Calculated properties

Q: What does MACE-MPA-0 (machine-learned potential) give for Ge$_{5}$Si$_{7}$ (space group P3m1) (remark: without LO-TO splitting)?
A: The highest zone-center phonon frequency is 391 cm⁻¹.

Task: estimate the PBE result for kesterite-type Cu$_{2}$ZnSnSe$_{4}$ (-2.25% strain applied along the [001] axis).
Answer: energy relative to the unstrained cell 1.585 meV/atom and uniaxial stress, positive in tension -0.893 GPa